At the rev-vdW-DF2 level, Rh(CH3CH(CH2)CH3)F2 adsorbed on Al/Rh-terminated RhAl(110) shows a nearest-neighbor distance from adsorbate Rh to surface Rh of 2.60 angstrom, a shortest Rh-Al distance (adsorbate Rh, surface Al) of 2.82 angstrom, a shortest F-Al distance (adsorbate F, surface Al) of 1.81 angstrom, an internal Rh-C bond length of the adsorbate of 2.04 angstrom, a largest C-C bond length inside the adsorbate of 1.53 angstrom and an internal Rh-F bond length of the adsorbate of 2.06 angstrom.

According to rev-vdW-DF2, Rh(cod)Cp adsorbed on Rh(211) (cod: 1,5-cyclooctadiene) has a nearest-neighbor distance from adsorbate Rh to surface Rh of 2.70 angstrom, a shortest C-Rh distance (adsorbate C, surface Rh) of 2.04 angstrom, a longest Rh-C bond length in the adsorbate of 2.23 angstrom and a largest C-C bond length inside the adsorbate of 1.54 angstrom.